Computed values

Within GGA-PBEsol, Mn in the Σ11 (113) symmetric grain boundary with a [1-10] tilt axis in bcc Mo (replacing Mo, 1.01 solute atoms per nm²) (remark: the functionals differ on the solute's moment) is found to have a magnetic moment of the Mn impurity of 0.00 Bohr magnetons.

Within GGA-PBEsol, a symmetric Σ7 (321)[-111] tilt grain boundary in NiAl (CsCl structure) decorated with Mn on Ni sites (solute coverage of 3.26 nm⁻²) is found to have a magnetic moment of the Mn impurity of 2.85 Bohr magnetons.